DFT results

At the r2SCAN+rVV10 level, the band of the Hf-O stretch of OH bonded to Hf (mixed with the bend of OH bonded to Hf; the 3rd highest in wavenumber of 3 such; 2 modes per cell) at the reacting site before the step Hf-O-H* + TiCl4 → Hf-O-TiCl3* + HCl (earlier: HfCl4 binds at O-H and loses Cl as HCl, then H2O replaces the grafted group's Cl with OH, releasing HCl (three times)) on SiO2(101) (α-cristobalite, 4.9 single silanols/nm²) (1.6 nm² cell) shows an average length of the bonds undergoing the stretching vibration of 2.016 Å, a Cartesian interatomic force constant along the bond of 15.1 eV/Å² and a relative contribution of the named vibration to the band of 61 %.
At the rev-vdW-DF2 level, the band of the antisymmetric C-H stretch of CH2 bonded to C and three Ru (one mode per cell) at the reacting site after the step ZnEt2 → ZnEt* + Et* on bare Ru(0001) (1.0 nm² cell) (remark: the product may have lower forms) shows an average length of the bonds undergoing the stretching vibration of 1.164 Å.
According to r2SCAN+rVV10, the band of the Ga-O stretch of OH bonded to Ga (the higher in wavenumber of 2 such; one mode per cell) at the reacting site before the step O-H* + O-ZnEt* → (O)2Zn* + C2H6 (earlier: ZnEt2 binds at O-H and loses Et as C2H6) on amorphous InGaZnO4 with 6.9 OH/nm² (1.2 nm² cell) (remark: one small patch, and a learned potential made the glass) has an average length of the bonds undergoing the stretching vibration of 1.788 Å and a Cartesian interatomic force constant along the bond of 20.0 eV/Å².